Within rev-vdW-DF2, CrGaS<sub>2</sub>Br<sub>2</sub> (space group Pmm2) is found to have a calculated largest energy gap near the Fermi level of 0.384 eV and a calculated HOMO-LUMO gap of 0.384 eV. Na<sub>K</sub> in rhombohedral potassium metaniobate (1-in-7 replacement) was studied in PBEsol, where its a equals 5.645 Å, its lattice parameter c equals 6.935 Å, its mean distance between the dopant and its 12 nearest neighbours equals 2.819 Å and its relative change in mean atomic volume equals -0.563 %.